DFT results

[vdW-DF-cx] lithium titanium sulfide (LiTi₃S₆) [P-3m1] (remark: doubtful: it includes the strain energy of another functional's geometry): formation energy = -1.6 eV/atom
[DFT (PBEsol)] LiBF4 [P-43m]: formation energy = -2.9 eV/atom [measured: LiBF4 (P3121): formation enthalpy -1838.4 kJ/mol (298 K)]
[PET-OMAD-S (machine-learned potential)] ordered ZrS₁.₅Te₀.₅ [P3m1] (remark: doubtful: it includes the strain energy of another functional's geometry): formation energy = -1.4 eV/atom
[SevenNet-l3i5 (machine-learned potential)] intermetallic MgZrRuAl [F-43m]: formation energy = -0.3 eV/atom
[PBE+D3(BJ)] zirconium tin oxide (ZrSnO₄) [P-3m1]: formation energy = -2.4 eV/atom
[r²SCAN+rVV10] SnSi2Ge3 [Cc] (remark: doubtful: it includes the strain energy of another functional's geometry): formation energy = 0.0 eV/atom
[DFT (PBEsol)] GaCuS2 [P3m1]: formation energy = -0.4 eV/atom
[MACE-MPA-0+D3(BJ) (machine-learned potential)] CuNbS3 [R3c]: formation energy = -0.6 eV/atom
[PET-OMat-S (machine-learned potential)] scandium nickel selenide (Sc₂NiSe₄) [Fd-3m] (remark: not the ground state): formation energy = -1.2 eV/atom
[PET-OMAD-S (machine-learned potential)] ditantalum nitride [I4₁/amd]: formation energy = -1.0 eV/atom [measured: Ta2N (phase not stated): formation enthalpy -0.94 eV/atom (298 K)]
[PET-MAD-S 1.6 (machine-learned potential)] In5TlBi6 [P-4m2]: formation energy = 0.0 eV/atom
[DFT (PBE)] terbium vanadium boride (Tb₂VB₄) [Ibam]: formation energy = 0.1 eV/atom
[DFT (PBEsol)] Y₂PCl₃ [P4/mmm]: formation energy = -1.8 eV/atom
[SevenNet-l3i5 (machine-learned potential)] GaAl₂InN₃Sb [P1]: formation energy = -0.3 eV/atom
[DFT (PBEsol)] indium gallium aluminum phosphide (In₆GaAlP₈) [Pm]: formation energy = -0.2 eV/atom
[DFT (r2SCAN)] lanthanum ruthenium aluminum oxide (La₃RuAl₂O₉) [P4/mmm] (remark: doubtful: it includes the strain energy of another functional's geometry): formation energy = -3.2 eV/atom
[DFT-LDA] Ni3CuBi2 [P-6m2]: formation energy = 0.4 eV/atom
[PBE+U] manganese cobalt fluoride (Mn₂CoF₉) [P-3m1]: formation energy = -2.5 eV/atom
[DFT (PBEsol)] intermetallic YbAu₂In [Fm-3m]: formation energy = -0.7 eV/atom
[DFT (r2SCAN)] LiAlSn2O6 [R3] (remark: doubtful: it includes the strain energy of another functional's geometry): formation energy = -2.3 eV/atom
[DFT (r2SCAN)] Zn₂Cd₄SSe₅ [P3m1]: formation energy = -0.8 eV/atom
[DFT (PBEsol)] NiRh4Al5 [P4/m]: formation energy = -1.0 eV/atom
[DFT (PBEsol)] Sr₃GeS [P3m1]: formation energy = -0.9 eV/atom
[rev-vdW-DF2] BePbSSe [P6₃mc]: formation energy = -0.6 eV/atom
[MACE-MPA-0 (machine-learned potential)] Ta4TeSe7 [P3m1] (remark: doubtful: it includes the strain energy of another functional's geometry): formation energy = -0.7 eV/atom
[PET-MAD-S 1.6 (machine-learned potential)] sodium indium bromide (NaInBr₄) [R-3m]: formation energy = -1.2 eV/atom
[SevenNet-0 (machine-learned potential)] BaSbBr [Fmmm]: formation energy = -1.4 eV/atom
[MACE-MPA-0 (machine-learned potential)] GaSb3STe2Se3 [Cm] (remark: doubtful: it includes the strain energy of another functional's geometry): formation energy = -0.2 eV/atom
[DFT (r2SCAN)] InGaPSb [R3m] (remark: doubtful: it includes the strain energy of another functional's geometry): formation energy = -0.3 eV/atom
[PBE+D3(BJ)] Sc₃B₅Sb₈ [P3m1]: formation energy = 0.2 eV/atom
[MACE-MPA-0 (machine-learned potential)] indium gallium antimonide (In₂GaSb₃) [I-4m2]: formation energy = -0.1 eV/atom
[DFT-LDA] ordered Zr₀.₅Ti₀.₅O₂ [P2₁/m]: formation energy = -3.6 eV/atom [measured: ZrTiO4 (Pbcn): formation enthalpy -2024.1 kJ/mol (298 K)]